{"formula": "(010) TiSiO4 surface", "sg": "Cmmm", "case": "film 12.7 angstroms in thickness", "xc": "PBE", "average nearest-neighbor distance [Å]": 1.819, "z_max − z_min of the slab's atomic positions [Å]": 12.09, "minimum nearest-neighbour distance [Å]": 1.707}
{"formula": "Al8As7Sb", "sg": "C2", "case": "Ga substituting for Al (site 2 of 4), 1 in 16", "xc": "PBEsol+D3(BJ)", "calculated widest DOS gap near the Fermi level E_F [eV]": 1.187, "calculated HOMO-LUMO gap [eV]": 1.187}
{"formula": "CoO8I2", "sg": "R-3", "case": "free-standing 2D crystal, layer count 2", "xc": "rev-vdW-DF2", "calculated energy band gap [eV]": 0.00}
{"formula": "NbW2VS8", "sg": "Pmm2", "case": "As(S) (next to 2 Nb and 1 W), doped with 12.5% arsenic", "xc": "PBE", "remark": "doubtful: the average over energy may be far from the value at the Fermi level itself, and can even change the other way", "electronic density of states near the Fermi level (within about 0.4 eV) [states/eV per atom]": 0.485}
{"formula": "PbPdSr4", "sg": "Pmn2_1", "xc": "r²SCAN", "electronic density of states near the Fermi level (within about 0.4 eV) [states/eV per atom]": 0.521}
{"formula": "(10-10) HfN surface", "sg": "P6_3/mmc", "case": "film 8.2 angstroms in thickness", "xc": "MS2", "vacuum work function [eV]": 3.81, "observed": "HfN (Fm-3m): work function = 3.7 eV"}
{"formula": "(110) AgLiF2 surface", "sg": "I-42d", "case": "film 7.3 angstroms in thickness", "xc": "PBE", "surface energy γ [J/m²]": 0.28}
{"formula": "BiSbSTe2", "sg": "R3m", "xc": "LDA", "harmonic average of the effective mass of holes over crystal directions [m_0]": 0.151}